1. Ca$_2$CuF$_8$ (space group C2/m, #12), biaxially strained by +2% in the (010) plane: r²SCAN maximum first-shell Ca–neighbour separation r$_{max}$ 2.510 Å, out-of-plane strain ε$_⊥$ for the (010) orientation -0.913 %
2. Ca$_2$TaO$_3$ (space group Immm, #71), at a pressure of 8 GPa: r²SCAN maximum first-shell Ca–neighbour separation r$_{max}$ 2.330 Å, dilatation ΔV/V -4.315 %
3. CaFeOTe (space group P2$_1$/m, #11), biaxially strained by +2% in the (001) plane: r²SCAN maximum first-shell Ca–neighbour separation r$_{max}$ 2.353 Å, out-of-plane strain ε$_⊥$ for the (001) orientation -0.544 %
4. CaAu$_5$Si$_2$ (space group Immm, #71), -0.5% uniaxial deformation along [010]: r²SCAN maximum first-shell Ca–neighbour separation r$_{max}$ 3.857 Å, average strain perpendicular to the loading direction 0.206 %
5. Ca2Pt2In (space group C2/c), +1.5% biaxial strain in the (100) plane: r²SCAN maximum first-shell Ca–neighbour separation r$_{max}$ 3.762 Å, out-of-plane strain ε$_⊥$ for the (100) orientation -1.485 %